Simulation summary

Crystal; Space group; Theory; Result
triclinic C₅H₆N₂O₂S; #2; r2SCAN+rVV10 shifted to the HSE06 gap; "refractive index in the long-wavelength limit 1.76; high-frequency dielectric constant 3.08; index of refraction at 589 nm 1.79; static electronic birefringence 0.309; birefringence value (Δn) at λ = 589 nm 0.346; reciprocal dispersive power 28"
tetragonal Na(O₂)₂; #127; r2SCAN shifted to the HSE06 gap; "refractive index in the long-wavelength limit 2.24; high-frequency dielectric constant 5.01; index of refraction at 589 nm 2.18; static electronic birefringence 1.224; birefringence value (Δn) at λ = 589 nm 1.067; lowest photon energy with direct absorption coefficient α_dir ≥ 1 μm⁻¹ 1.45 eV"
C14H10O2N2Br2; P-1; r2SCAN+rVV10 shifted to the HSE06 gap; "refractive index in the long-wavelength limit 1.99; high-frequency dielectric constant 3.97; index of refraction at 589 nm 2.19; static electronic birefringence 0.864; birefringence value (Δn) at λ = 589 nm 1.229; lowest photon energy with direct absorption coefficient α_dir ≥ 1 μm⁻¹ 2.79 eV"
monoclinic C₁₃H₁₈N₂OS; #9; r2SCAN+rVV10 shifted to the HSE06 gap; "refractive index in the long-wavelength limit 1.77; high-frequency dielectric constant 3.15; index of refraction at 589 nm 1.82; static electronic birefringence 0.196; birefringence value (Δn) at λ = 589 nm 0.225; reciprocal dispersive power 21"
tetragonal RbBC₄N₄ (rubidium tetracyanoborate); #88; r2SCAN shifted to the HSE06 gap; "refractive index in the long-wavelength limit 1.55; high-frequency dielectric constant 2.39; index of refraction at 589 nm 1.56; static electronic birefringence 0.018; birefringence value (Δn) at λ = 589 nm 0.019; reciprocal dispersive power 50"
RbCdF3; R-3c; r2SCAN shifted to the HSE06 gap; "refractive index in the long-wavelength limit 1.50; high-frequency dielectric constant 2.26; index of refraction at 589 nm 1.51; static electronic birefringence 0.002; birefringence value (Δn) at λ = 589 nm 0.002; reciprocal dispersive power 74"
monoclinic YCuSnTe₃; #11; r2SCAN+rVV10 shifted to the HSE06 gap; "refractive index in the long-wavelength limit 3.59; high-frequency dielectric constant 12.9; index of refraction at 589 nm 4.79; static electronic birefringence 0.300; birefringence value (Δn) at λ = 589 nm 1.106; lowest photon energy with direct absorption coefficient α_dir ≥ 1 μm⁻¹ 1.84 eV"
trigonal Li₂HfN₂; #164; r2SCAN shifted to the HSE06 gap; "refractive index in the long-wavelength limit 2.47; high-frequency dielectric constant 6.10; index of refraction at 589 nm 2.59; static electronic birefringence 0.249; birefringence value (Δn) at λ = 589 nm 0.304; reciprocal dispersive power 15"